{"formula": "ordered Ge0.5Si0.5O2", "sg": "P321", "xc": "GGA-PBE", "a-axis lattice constant [Å]": 5.162, "c-axis length [Å]": 8.954, "density [g/cm3]": 2.647, "mean NN distance [Å]": 1.674}